Calculated properties

crystal  symmetry  system  observed  method  formation energy from the elements [eV/atom]
BiSbO4 (bismuth antimonate)  #52  -  -  hybrid DFT (HSE06)  -1.34
Pt2Cu2Be intermetallic  #139  -  -  DFT (r2SCAN)  -0.41
SiSe2 (silicon diselenide)  #43  without spin polarization  SiSe2 (phase not stated): formation enthalpy -177.6 kJ/mol (single crystal, 298.15 K, fluorine combustion calorimetry)  r²SCAN+rVV10  -0.49
magnesium indium tantalum oxide (Mg2InTaO6)  #146  -  -  r²SCAN+rVV10  -2.81
alpha-BaCu2S2  -  -  -  HSE06+D3  -1.21
AgPtTeO6  C2/c  -  -  DFT (r2SCAN)  -0.70
Ti3Ru intermetallic  #71  -  -  DFT (r2SCAN)  -0.43
hafnium zirconium rhenium oxide (Hf7Zr8ReO32)  #121  -  -  DFT (r2SCAN)  -3.56
molybdenum nickel phosphide (MoNiP8)  #163  -  -  DFT (r2SCAN)  -0.31
PbY3N2  P63/mmc  -  -  DFT (r2SCAN)  -1.51
lanthanum gallium zirconium oxide (La7Ga16ZrO36)  #1  -  -  HSEsol  -2.54
InSb2S4I  #12  -  -  r²SCAN+rVV10  -0.46
stannite Cu2HgGeTe4  I-42m  -  -  r²SCAN+rVV10  -0.12
Ag24(AsO4)(PO4)7  #197  -  -  r²SCANh  -1.19
In2AsTe  P4/mmm  -  -  DFT (r2SCAN)  -0.23
Ho2CuSi4O12  P-1  -  -  DFT (r2SCAN)  -3.07
Sr4IrZn3 intermetallic  #25  -  -  DFT (r2SCAN)  -0.26
Mn3Zn5  Cmmm  -  -  r²SCAN+rVV10  -0.09
lithium aluminum chloride (Li5AlCl8)  #65  -  -  r²SCAN+rVV10  -2.05
cobalt silver boride (Co15AgB16)  #8  -  -  DFT (r2SCAN)  -0.18
strontium gallium germanide (Sr2Ga7Ge)  #115  -  -  r²SCAN+rVV10  -0.46
palladium silver antimonide (Pd14AgSb)  #123  -  -  DFT (r2SCAN)  -0.13
Tl2NbOF5  #107  -  -  HSE06+D3  -2.55
copper gold sulfide (CuAuS)  #67  -  -  DFT (r2SCAN)  -0.12